## TaAs (space group R3m)
HSEsol results
average volume per atom: 17.0 Å³/atom